Simulation summary

According to PBE, NaLiNbO2 (space group P3m1) (at 10 gigapascals) has a density of electronic states g(E) within roughly 0.2 eV on either side of the Fermi level of 0.326 states/eV per atom.